Simulation summary

| Compound | Case | Method | Remark | (0/−) level's depth below the conduction band minimum [eV] | (0/−) level relative to the valence band maximum [eV] |
|---|---|---|---|---|---|
| N on O's site in amorphous InGaZnO4 of low density (4.75 g/cm³) | at an O site originally bonded to Ga at 1.86 Å, Ga at 1.89 Å, In at 2.23 Å | HSE06 (relaxed in HSE06) | a learned potential made the glass; not checked against measurements, and a related check on crystals missed; one site in one model | 1.29 | 1.43 |